Calculated properties

optB88-vdW predicts that Hf3Ru6In2Ga (Immm) (remark: doubtful: it includes the strain energy of another functional's geometry) has an energy of mixing from HfRu2In and HfRu2Ga in the Fm-3m structure of 5.853 meV/atom.